Q: What does hybrid DFT (HSE06) give for C_S in stibnite Sb2S3 (space group Pnma) (on the 4c site with 3 Sb neighbours at a mean 2.72 Å)?
A: The d_min(C–S), q = +6 is 1.63 angstrom, the displacement of C from the lattice site in charge state +6 is 2.68 angstrom, the d_min(C–S), q = +2 is 1.78 angstrom, the displacement of C from the lattice site in charge state +2 is 2.90 angstrom, the d_min(C–S), q = 0 is 1.81 angstrom and the displacement of C from the lattice site in charge state 0 is 1.24 angstrom.